Simulation summary

Calculations on FeZn2Ga (space group I4/mmm) with r2SCAN yield a magnetic moment per atom of 0.00 μB/atom.
Calculations on La2Fe12Si7 (space group P-6) with r2SCAN yield a magnetic moment per atom of 1.28 μB/atom.
Calculations on Y4Co4In (space group C2/m) with r2SCAN yield a magnetic moment per atom of 0.00 μB/atom.
Calculations on MnFeCuGe2 (space group Pmma) with r2SCAN yield a magnetic moment per atom of 0.96 μB/atom.
With r2SCAN, we obtain for ZrMn2BC (space group Cmcm) a magnetic moment per atom of 0.00 μB/atom.
With r2SCAN+U, we obtain for Zr9VO20 (space group P1) a magnetic moment per atom of 0.03 μB/atom.
Calculations on Fe3Co7 (space group C2/m) with r2SCAN yield a magnetic moment per atom of 2.20 μB/atom.
With r2SCAN, we obtain for Li2CuHgF8 (space group C2/m) a magnetic moment per atom of 0.00 μB/atom.
Calculations on C5H10Cl3MoO2 (space group P-1) with r2SCAN+rVV10 yield a magnetic moment per atom of 0.05 μB/atom.
Calculations on RbBa(CO3)2 (space group C2/c) with r2SCAN yield a magnetic moment per atom of 0.10 μB/atom.
With r2SCAN, we obtain for Ti5MnCo6 (space group Cmmm) a magnetic moment per atom of 0.72 μB/atom.
With r2SCAN+U+rVV10, we obtain for BiCu2Cl6 (space group C2) a magnetic moment per atom of 0.11 μB/atom.